crystal & system & method & length of the newly formed Si-N bond in the product [Å] & length of the newly formed N-Al bond in the product [Å] \\
\hline
pristine AlN(10-10) surface & reaction SiH3(NiPr2) → SiH3* + NiPr2* (dissociative adsorption), 0.93 nm² cell & r²SCAN+rVV10 & 1.66 & 2.06 \\